Crystal & System & Theory & Remark & net Ir GPC at 200 °C [atoms/nm²] & net Ir GPC at 300 °C [atoms/nm²] & net Ir GPC at 400 °C [atoms/nm²] \\
\hline
thermal ALD of Ir on Ir(111) from IrH(CO)4, then O2 & doses: 10 Pa for 2 s then 100 Pa for 10 s, with 5 s purges & a mean-field microkinetic model on r2SCAN+rVV10//rev-vdW-DF2 (worse than guessing on published processes) & this model missed its lab check; the model has no sink for the precursor's carbon, so any that stays limits growth; unlimited, CVD-like growth from an endless supply of gas & 310 & 34000 & 120000 \\